compound & space group & method & remark & formation energy [eV/atom] \\
\hline
cubic BaKP & F-43m, no. 216 & MS2 & doubtful: it includes the strain energy of another functional's geometry & -0.77 \\
trigonal W2VSi3C6 & P3m1, no. 156 & r2SCAN meta-GGA & - & 0.11 \\